Simulation summary

When V(O)⁰ in Sr₃InO (space group Pmma, orthorhombic) (vs. pure elements, 30 atoms/cell) is calculated with r²SCAN, the defect formation enthalpy ΔHf is 5.68 eV.
When Pd(Ga)⁰ in MgPd₂Ga (space group P6₃/mmc, hexagonal) (vs. pure elements, 32 atoms/cell) is calculated with PET-MAD-S 1.6 (machine-learned potential), the defect formation enthalpy ΔHf is 1.34 eV.
When V(Nb)⁰ (site 3 of 3) in Nb₅Ru₃ (space group P4/mmm, tetragonal) (ruthenium-rich, 32 atoms/cell) is calculated with PBEsol, the defect formation enthalpy ΔHf is 1.74 eV.
We ran MACE-MPA-0 (machine-learned potential) on a neutral Pt vacancy in BaPtIn5 (space group P4/mmm) (28-atom cell, from the pure elements) and found that its defect formation enthalpy ΔHf is 2.14 eV.
We ran HSE06 on V(Mg)⁰ in MgAg₂AsS₄ (space group I4̄, tetragonal) (vs. pure elements, 32 atoms/cell) (remark: doubtful: it includes the strain energy of another functional's geometry) and found that its defect formation enthalpy ΔHf is 2.13 eV.
We ran PBEsol on Pd(P)⁰ (4-fold site) in Ca₂Pd₇GaP₃ (space group I4̄m2, tetragonal) (vs. pure elements, 26 atoms/cell) and found that its defect formation enthalpy ΔHf is 2.95 eV.
We ran MACE-MPA-0 (machine-learned potential) on a neutral Sc vacancy (site 2 of 2) in Sc2In3N5 (space group R3m) (30-atom cell, from the pure elements) and found that its defect formation enthalpy ΔHf is 8.59 eV.
When a neutral P-on-Al antisite (site 5 of 5) in GaAl5P3As3 (space group Pmm2) (24-atom cell, from the pure elements) is calculated with PBEsol, the defect formation enthalpy ΔHf is 2.56 eV.
When V(Pd)⁰ in SrMg₄Pd₂ (space group P4₂/mnm, tetragonal) (vs. pure elements, 28 atoms/cell) is calculated with PET-MAD-S 1.6 (machine-learned potential), the defect formation enthalpy ΔHf is 1.92 eV.
When Sᵢ⁰ in In₂SeS (space group P6₃mc, hexagonal) (vs. pure elements, 48 atoms/cell) is calculated with r2SCAN+D3(BJ), the defect formation enthalpy ΔHf is 1.61 eV.
When V(Cu)⁰ in YCu₂Sb₂S₂O₄ (space group I4/mmm, tetragonal) (vs. pure elements, 44 atoms/cell) is calculated with rVV10, the defect formation enthalpy ΔHf is 0.72 eV.
We ran LDA on Hᵢ⁰ in ThNAt (space group P4/nmm, tetragonal) (vs. pure elements, 24 atoms/cell) (remark: doubtful: it includes the strain energy of another functional's geometry) and found that its defect formation enthalpy ΔHf is 1.66 eV.
We ran r2SCAN+D3(BJ)-ATM on Se(Te)⁰ (site 1 of 4) in Cd₆SSeTe₄ (space group P3m1, trigonal) (vs. pure elements, 36 atoms/cell) (remark: doubtful: it includes the strain energy of another functional's geometry) and found that its defect formation enthalpy ΔHf is -0.39 eV.
When V(Al)⁰ (next to 4 As) in Ga₂Al₂PAs₃ (space group Amm2, orthorhombic) (vs. pure elements, 32 atoms/cell) is calculated with PBEsol, the defect formation enthalpy ΔHf is 3.58 eV.
We ran rev-vdW-DF2 on a neutral Li interstitial in pyrite-type PdN2 (space group Pa-3) (48-atom cell, Pd-rich) (remark: doubtful: it includes the strain energy of another functional's geometry) and found that its defect formation enthalpy ΔHf is 0.09 eV.
We ran PBEsol+D3 on Cdᵢ⁰ in CdZn₃S₂Se₂ (space group P4̄m2, tetragonal) (vs. pure elements, 32 atoms/cell) (remark: doubtful: it includes the strain energy of another functional's geometry) and found that its defect formation enthalpy ΔHf is 3.06 eV.
When Hᵢ⁰ in silver bismuth tungstate (AgBiW₂O₈) (space group C2/m, monoclinic) (vs. pure elements, 24 atoms/cell) is calculated with PBEsol, the defect formation enthalpy ΔHf is 0.48 eV.
When Pbᵢ⁰ in PbPoMnO₆ (space group P312, trigonal) (vs. pure elements, 27 atoms/cell) is calculated with HSE06 (remark: doubtful: it includes the strain energy of another functional's geometry), the defect formation enthalpy ΔHf is 0.18 eV.
When V(W)⁰ in InGaWO₆ (space group P4̄2₁m, tetragonal) (vs. pure elements, 36 atoms/cell) is calculated with r²SCAN, the defect formation enthalpy ΔHf is 17.53 eV.
We ran HSE06 on V(Au)⁰ in Ba₂AgAuSb₂ (space group P6̄m2, hexagonal) (vs. pure elements, 24 atoms/cell) (remark: doubtful: it includes the strain energy of another functional's geometry) and found that its defect formation enthalpy ΔHf is 1.11 eV.
We ran mBEEF on Mg(Sn)⁰ in MgLaSn (space group P4/nmm, tetragonal) (vs. pure elements, 24 atoms/cell) (remark: doubtful: it includes the strain energy of another functional's geometry) and found that its defect formation enthalpy ΔHf is 1.98 eV.
When a neutral Mn vacancy in MnNiZn6 (space group P4/mmm) (32-atom cell, from the pure elements) is calculated with PBEsol, the defect formation enthalpy ΔHf is 0.32 eV.
We ran LDA on V(Pt)⁰ (site 5 of 5) in Pt₅SSe₈Te (space group P3m1, trigonal) (vs. pure elements, 45 atoms/cell) (remark: doubtful: it includes the strain energy of another functional's geometry) and found that its defect formation enthalpy ΔHf is 2.28 eV.
When Oᵢ⁰ in InAl₅N₅P (space group P3m1, trigonal) (vs. pure elements, 48 atoms/cell) is calculated with PBEsol, the defect formation enthalpy ΔHf is -2.09 eV.
We ran r²SCAN on C(Si)⁰ (next to 3 C and 1 Ge) in Si₄C₃Ge (space group Pm, monoclinic) (vs. pure elements, 32 atoms/cell) (remark: doubtful: a reported test of magnetic order or of stability may not show what is said of it) and found that its defect formation enthalpy ΔHf is 2.53 eV.
When a neutral F interstitial in Zr2Sn3S3Se7 (space group Cm) (30-atom cell, from the pure elements) is calculated with HSE06+D3(BJ) (remark: doubtful: it includes the strain energy of another functional's geometry), the defect formation enthalpy ΔHf is -2.60 eV.
When V(O)⁰ in Ra₂LuSbO₆ (space group Fm3̄m, cubic) (vs. pure elements, 30 atoms/cell) is calculated with HSE06 (remark: doubtful: it includes the strain energy of another functional's geometry), the defect formation enthalpy ΔHf is 4.66 eV.
We ran HSE06 on Pb(S)⁰ (site 3 of 5) in Pb₃Cd₃S₅Se (space group P1, triclinic) (vs. pure elements, 24 atoms/cell) (remark: doubtful: it includes the strain energy of another functional's geometry) and found that its defect formation enthalpy ΔHf is 3.58 eV.
When Nb(Au)⁰ in Nb₄AuZnC₂ (space group P6̄m2, hexagonal) (vs. pure elements, 32 atoms/cell) is calculated with r²SCAN, the defect formation enthalpy ΔHf is 0.61 eV.
We ran MACE-MPA-0 (machine-learned potential) on a neutral C interstitial in CaY2Cu2Al7 (space group C2/m) (36-atom cell, from the pure elements) and found that its defect formation enthalpy ΔHf is 1.28 eV.
We ran PBEsol on V(Pb)⁰ (next to 2 S and 2 Se) in PbCd₃S₃Se (space group Cm, monoclinic) (vs. pure elements, 32 atoms/cell) and found that its defect formation enthalpy ΔHf is 1.72 eV.
When Nᵢ⁰ in Ba₂Pd₃In (space group R3̄m, rhombohedral) (vs. pure elements, 24 atoms/cell) is calculated with r2SCAN+SOC (remark: doubtful: it includes the strain energy of another functional's geometry), the defect formation enthalpy ΔHf is 0.42 eV.